Q: What does MACE-MPA-0 (machine-learned potential) give for Pb substituting for Ti in Ti₂GaN in No. 194 (substitution level 1/16)?
A: The ΔE_sub is 4.32 eV.

Task: estimate the r2SCAN meta-GGA result for Ge substituting for Sn in Sc₄Au₃Sn in No. 166 (substitution level 1/4).
Answer: ΔE_sub -0.41 eV

Q: What does GGA-PBEsol give for Pt substituting for Pd in Hf4IrPd in P4/mcc (1 in 4)?
A: The ΔE_sub is -0.92 eV.

Task: estimate the WC result for La substituting for Ba in Ba₂Ag₃Sn₅ in No. 21 (substitution level 1/6) (remark: doubtful: it includes the strain energy of another functional's geometry).
Answer: ΔE_sub 0.73 eV

Task: estimate the r2SCAN meta-GGA result for Sn substituting for Bi (3-fold site) in Bi₂OS₂ in No. 36 (substitution level 1/12).
Answer: ΔE_sub 0.48 eV

Q: What does rVV10 give for Te substituting for Sn in α-SnO in P4/nmm (1 in 16)?
A: The ΔE_sub is 3.12 eV.

Q: What does MACE-MPA-0+D3(BJ) (machine-learned potential) give for Al substituting for In (4-fold site) in In₂Te₃ in No. 1 (substitution level 1/14)?
A: The ΔE_sub is -0.23 eV.

Q: What does r2SCAN meta-GGA give for Al substituting for Ga (site 2 of 5) in In₃Ga₅As₇Sb in No. 1 (substitution level 1/10)?
A: The ΔE_sub is -0.33 eV.

Q: What does r2SCAN meta-GGA give for Co substituting for Ga in spinel ZnGa2O4 in Fd-3m (1 in 8)?
A: The ΔE_sub is 1.86 eV.

Task: estimate the r2SCAN meta-GGA result for Ca substituting for Mg in Mg₂Pt₃Si in No. 166 (substitution level 1/8).
Answer: ΔE_sub -0.52 eV

Task: estimate the PET-OMat-S (machine-learned potential) result for Mg substituting for Ti in MnTiVSe₄ in No. 1 (substitution level 1/4).
Answer: ΔE_sub 0.69 eV

Q: What does GGA-PBEsol give for Ga substituting for Zn (next to 4 Al, 4 Hf and 4 Zn) in Hf₂Zn₃Al₃ in No. 47 (substitution level 1/12)?
A: The ΔE_sub is -0.33 eV.

Q: What does MACE-MPA-0 (machine-learned potential) give for Hg substituting for Ag (10-fold site) in SrAgO₂ in No. 12 (substitution level 1/6)?
A: The ΔE_sub is -0.40 eV.

Task: estimate the r²SCAN+SOC result for In substituting for Ga (site 1 of 2) in Ga2AlAs3 in C2221 (1 in 8).
Answer: ΔE_sub 0.27 eV

Task: estimate the vdW-DF-cx result for Hf substituting for Zr in ZrIrIn5 in P4/mmm (1 in 4) (remark: doubtful: it includes the strain energy of another functional's geometry).
Answer: ΔE_sub 0.65 eV

Q: What does GGA-PBEsol give for Bi substituting for Te in CsLaTe₂ in No. 166 (substitution level 1/14)?
A: The ΔE_sub is 2.61 eV.